| Compound | Symmetry | Theory | Remark | Result |
|---|---|---|---|---|
| LaIr₂GaSn | #129 | r2SCAN meta-GGA | - | atomic volume 20 Å3/atom |
| MnGe₂Te₄ | #166 | HSE06 hybrid DFT | - | theoretical band gap 0.0 eV |
| Ca5Au2N4 | P4/ncc | r2SCAN meta-GGA | - | theoretical volume deformation potential of the minimum direct band gap 2.35 eV; inverse volume compressibility 70.9 GPa |
| EuAg₄In₈ | #139 | r2SCAN meta-GGA | - | atomic volume 23 Å3/atom |
| K₂LiTl₃I₆ | #12 | r2SCAN+rVV10 | - | electric field gradient Vzz at K 0.37 ×10²¹ V/m²; asymmetry parameter η of the K EFG tensor 0.57; absolute value of the nuclear quadrupole coupling constant of potassium 0.536 MHz; K NQR frequency ν_NQR (highest line) 0.282 MHz; electric field gradient Vzz at Li 0.041 ×10²¹ V/m²; asymmetry parameter η of the Li EFG tensor 0.14 |
| Cu2CrS4 | I-42m | HSE06 hybrid DFT | - | theoretical Eg^dir 1.42 eV; theoretical band gap with SOC 1.15 eV |
| HfTi2NiRh2Al3 | Amm2 | r2SCAN meta-GGA | - | C44 75.4 GPa; C55 99.5 GPa; C66 93.0 GPa |
| Cs₂RbMnCl₆ | #139 | r2SCAN+U+rVV10 | - | absolute value of the nuclear quadrupole coupling constant of rubidium 10.7 MHz; Rb NQR frequency ν_NQR (highest line) 5.36 MHz; electric field gradient Vzz at Mn -5.15 ×10²¹ V/m²; asymmetry parameter η of the Mn EFG tensor 0.00; absolute value of the nuclear quadrupole coupling constant of manganese 41.1 MHz; Mn NQR frequency ν_NQR (highest line) 12.3 MHz |
| RbKSiTe₂Se | #12 | r2SCAN+rVV10 | - | mean atoms-in-molecules (AIM) basin volume for Rb 30.5 Å³; mean atoms-in-molecules (AIM) basin volume for K 23.2 Å³; mean atoms-in-molecules (AIM) basin volume for Si 13.8 Å³; mean atoms-in-molecules (AIM) basin volume for Te 51.1 Å³; mean atoms-in-molecules (AIM) basin volume for Se 46.1 Å³ |
| Tl₂UF₇ | #15 | r2SCAN+U | - | electric field gradient Vzz at Tl 3.61 ×10²¹ V/m²; asymmetry parameter η of the Tl EFG tensor 0.17 |
| SrIn3 | Cmcm | r2SCAN meta-GGA | - | formation enthalpy -0.5 eV per atom |
| C₁₃H₁₂ClCuN₉S | #36 | r2SCAN+rVV10 | - | hole effective density of states (Nv) at 300 K 4.8e+20 cm⁻³; energy separation to the next valence band of the same spin 0.00 eV; energy separation between the spin-up and spin-down valence-band maxima 0.10 eV |
| Sc₄ZnC₂S | #187 | r2SCAN meta-GGA | - | maximum integrated spin magnetization within an atomic sphere 0.19 μB |
| Cu3Zn(OH)6Cl2 | P-3m1 | r2SCAN+rVV10 | - | hole effective density of states (Nv) at 300 K 1.1e+20 cm⁻³; energy separation to the next valence band of the same spin 0.28 eV; energy separation between the spin-up and spin-down valence-band maxima 0.19 eV |
| Rb₂Dy₂US₆ | #12 | HSE06 hybrid DFT | 4f levels left out | theoretical Eg^dir 2.75 eV |
| InSe₃ | #1 | r2SCAN+rVV10 | - | C44 6.6 GPa; C55 6.6 GPa; C66 1.4 GPa; C14 0.3 GPa; C15 2.1 GPa; C16 -0.2 GPa |
| Mg2PdGa2 | C2/m | r2SCAN meta-GGA | - | C11 122 GPa; C12 57.1 GPa; C13 56.2 GPa; C22 91.0 GPa; C23 68.5 GPa; C33 87.7 GPa |
| tetragonal Heusler Rh₂FeSb | - | r2SCAN meta-GGA | - | bare plasma frequency ωpl 5.20 eV; root-mean-square Fermi velocity 5.74 ×10⁵ m/s; λ × ρ0 12.2 ×10⁻¹⁶ Ω m²; minimum unscreened plasma frequency 4.57 eV; ωp,max 6.28 eV; electrical resistivity times electron mean free path (ρ·λ) for transport along the best axis 9.95 ×10⁻¹⁶ Ω m² |
| Zn₅Al₂S₈ | #119 | GW (G0W0@r2SCAN) | - | theoretical Eg^dir 4.09 eV; Z_VBM 0.78; quasi-particle pole strength at the conduction band bottom 0.81; theoretical band gap with SOC 4.07 eV; theoretical direct band gap with SOC 4.07 eV |
| CsTl₂MoCl₈ | #10 | r2SCAN+U+rVV10 | - | magnitude of ms(Tl) with SOC 0.17 μB; magnitude of ms(Mo) with SOC 1.90 μB |
| V₂MoSe₂S₄ | #156 | r2SCAN+rVV10 | - | bare plasma frequency ωpl 0.50 eV; root-mean-square Fermi velocity 1.07 ×10⁵ m/s; λ × ρ0 234 ×10⁻¹⁶ Ω m²; minimum unscreened plasma frequency 0.06 eV; ωp,max 0.61 eV; electrical resistivity times electron mean free path (ρ·λ) for transport along the best axis 157 ×10⁻¹⁶ Ω m² |
| Ba₃IrO₆ | #128 | r2SCAN meta-GGA | - | magnitude of ms(Ir) with SOC 1.12 μB; magnitude of ms(O) with SOC 0.15 μB |
| SiAsSe | #52 | r2SCAN+rVV10 | - | compression modulus 30 GPa |
| V4Si2CN | P-3m1 | r2SCAN meta-GGA | - | imaginary part of the dielectric constant due to interband transitions at 0.5 eV 63; imaginary part of the dielectric constant due to interband transitions at 0.75 eV 40; imaginary part of the dielectric constant due to interband transitions at 1 eV 49; imaginary part of the dielectric constant due to interband transitions at 1.25 eV 46; imaginary part of the dielectric constant due to interband transitions at 1.5 eV 28; imaginary part of the dielectric constant due to interband transitions at 2 eV 19 |
| NaLiHSiB3O8 | P21/c | r2SCAN meta-GGA | - | C44 33.8 GPa; C55 44.5 GPa; C66 30.0 GPa; C15 5.5 GPa; C25 3.8 GPa; C35 16.6 GPa |
| BaCe2O4 | Pnma | r2SCAN+U | - | mean atoms-in-molecules (AIM) basin volume for Ba 23.6 Å³; mean atoms-in-molecules (AIM) basin volume for Ce 18.2 Å³; mean atoms-in-molecules (AIM) basin volume for O 15.6 Å³ |
| RuBr₄F₆ | #14 | r2SCAN+rVV10 | - | atomic volume 19 Å3/atom |
| ThCr2Si2-type PrCo₂P₂ | - | r2SCAN meta-GGA | - | ⟨q_Bader⟩(Pr) 1.59 e; ⟨q_Bader⟩(Co) 0.07 e; ⟨q_Bader⟩(P) -0.87 e |
| Y₃Ni₂Ge₃ | #63 | r2SCAN meta-GGA | - | C44 60.7 GPa; C55 72.3 GPa; C66 69.4 GPa |
| K3Ca2PdO6 | C2/m | r2SCAN meta-GGA | - | atomic volume 15 Å3/atom |
| LiBaLaS₃ | #62 | r2SCAN meta-GGA | - | energy spacing of the two uppermost valence bands 0.00 eV |
| C₁₀H₅BrF₆O₃S | #2 | r2SCAN+rVV10 | - | ⟨q_Bader⟩(C) 0.42 e; ⟨q_Bader⟩(H) 0.09 e; ⟨q_Bader⟩(O) -1.30 e; ⟨q_Bader⟩(S) 3.27 e; ⟨q_Bader⟩(Br) -0.06 e; ⟨q_Bader⟩(F) -0.67 e |